Simulation summary

- low-density amorphous structure of InGaZnO4 at 5.24 grams per cubic centimetre, O atom (of a hydroxyl; neighbours In at 2.22 Å (which has 5 O), In at 2.23 Å (6 O), In at 2.41 Å (3 O); H at 0.972 Å; 0.97 Å from the defect) at interstitial H (charge -1; as a hydroxyl; nearest metals In at 2.5 Å, In at 2.7 Å, Zn at 2.8 Å, In at 2.8 Å and In at 3.1 Å): r2SCAN (remark: such values missed their lab check; a learned potential made the glass; metals trap two of the electrons, and in HSE06 such forms are almost never as stable as charge +1; includes a lasting rearrangement of the glass) ¹⁷O QCC (C_Q) -6.17 MHz, η_Q 0.17